ZnAlON (Pca21)
functional: r²SCAN
modulus of rigidity (G): 82 GPa
Young's modulus E: 213 GPa